Q: What does GGA-PBE give for W2Al2BiSb [Amm2]?
A: The mass per unit volume is 11.49 g/cm^3, the mean distance to the closest neighbouring atom is 2.803 Å, the average bond length from Bi to its 10 closest atoms is 2.919 Å and the average bond length from Sb to its 10 closest atoms is 2.910 Å.

Task: estimate the GGA-PBE result for Cd4S3Se [Pm-3m].
Answer: mass per unit volume 6.020 g/cm^3, mean distance to the closest neighbouring atom 2.783 Å, a 5.565 Å, average bond length from S to its 6 closest atoms 2.783 Å and average bond length from Se to its 6 closest atoms 2.783 Å

Task: estimate the GGA-PBE result for CdMgSe4Zn2 [Pm].
Answer: mass per unit volume 4.670 g/cm^3, mean distance to the closest neighbouring atom 2.524 Å, average bond length from Cd to its 4 closest atoms 2.651 Å and average bond length from Mg to its 4 closest atoms 2.569 Å

Task: estimate the GGA-PBE result for HfO8TiZr2 [C222].
Answer: mass per unit volume 5.402 g/cm^3, mean distance to the closest neighbouring atom 2.024 Å, a 5.601 Å, cell parameter along the b axis 10.51 Å, lattice parameter c 5.607 Å and average bond length from Hf to its 6 closest atoms 2.087 Å

Task: estimate the GGA-PBEsol result for Cl6Cs2InLi [Fm-3m].
Answer: mass per unit volume 3.732 g/cm^3, mean distance to the closest neighbouring atom 2.748 Å, a 10.22 Å and average bond length from Cs to its 12 closest atoms 3.614 Å

Task: estimate the GGA-PBE result for MoRb4SSe3 [R3m].
Answer: mass per unit volume 3.482 g/cm^3, mean distance to the closest neighbouring atom 2.867 Å, a 9.878 Å, lattice parameter c 11.97 Å, average distance between each S atom and its closest neighbour 2.286 Å and average distance between each Se atom and its closest neighbour 2.468 Å

Q: What does GGA-PBEsol give for IrNi2Pt4RuSi8 [Cm]?
A: The mass per unit volume is 10.60 g/cm^3, the mean distance to the closest neighbouring atom is 2.366 Å, the a is 10.77 Å, the cell parameter along the b axis is 6.942 Å, the lattice parameter c is 7.978 Å and the lattice angle β of the conventional cell is 131.9 °.

Task: estimate the GGA-PBEsol result for AgKNa2O6Ti2 [C2].
Answer: mass per unit volume 3.864 g/cm^3, mean distance to the closest neighbouring atom 2.047 Å, a 5.694 Å, cell parameter along the b axis 11.05 Å, lattice parameter c 5.321 Å and lattice angle β of the conventional cell 98.89 °

Task: estimate the GGA-PBEsol result for S3SiSn [R3c].
Answer: mass per unit volume 3.117 g/cm^3, mean distance to the closest neighbouring atom 2.206 Å, a 6.486 Å, lattice parameter c 21.32 Å and average bond length from Sn to its 6 closest atoms 2.844 Å

Q: What does GGA-PBE give for Cd2HgSSe4Zn2 [Cm]?
A: The mass per unit volume is 5.660 g/cm^3, the mean distance to the closest neighbouring atom is 2.528 Å, the a is 13.94 Å, the cell parameter along the b axis is 4.196 Å, the lattice parameter c is 10.38 Å and the lattice angle β of the conventional cell is 119.1 °.

Task: estimate the GGA-PBEsol result for Al3RuSc4 [Im-3m].
Answer: mass per unit volume 4.174 g/cm^3, mean distance to the closest neighbouring atom 2.859 Å, a 6.603 Å, average bond length from Ru to its 8 closest atoms 2.859 Å and average bond length from Al to its 8 closest atoms 2.859 Å

Q: What does GGA-PBEsol give for Ba4O12PbSnZr2 [I4/mmm]?
A: The mass per unit volume is 7.013 g/cm^3, the mean distance to the closest neighbouring atom is 2.255 Å, the a is 5.952 Å, the lattice parameter c is 16.71 Å, the average bond length from Sn to its 6 closest atoms is 2.061 Å and the average bond length from Pb to its 6 closest atoms is 2.147 Å.

Task: estimate the GGA-PBEsol result for Cd8S5Se3Te4Zn4 [P1].
Answer: mass per unit volume 5.413 g/cm^3, mean distance to the closest neighbouring atom 2.497 Å, a 8.037 Å, cell parameter along the b axis 8.431 Å, lattice parameter c 10.91 Å and average bond length from Se to its 4 closest atoms 2.568 Å

Q: What does GGA-PBEsol give for CrGa2Nb5 [P-4m2]?
A: The mass per unit volume is 8.496 g/cm^3, the mean distance to the closest neighbouring atom is 2.580 Å, the a is 5.055 Å, the lattice parameter c is 5.017 Å, the average bond length from Cr to its 14 closest atoms is 2.925 Å and the average bond length from Nb to its 14 closest atoms is 2.931 Å.

Task: estimate the GGA-PBEsol result for Al6AsP2Sb3 [P31m].
Answer: mass per unit volume 3.669 g/cm^3, mean distance to the closest neighbouring atom 2.466 Å, a 7.139 Å, lattice parameter c 6.810 Å, average bond length from As to its 4 closest atoms 2.523 Å and average bond length from P to its 4 closest atoms 2.431 Å

Q: What does GGA-PBEsol give for CoMg2 [P6222]?
A: The mass per unit volume is 3.579 g/cm^3, the mean distance to the closest neighbouring atom is 2.613 Å, the a is 5.094 Å, the lattice parameter c is 13.32 Å and the average bond length from Co to its 10 closest atoms is 2.629 Å.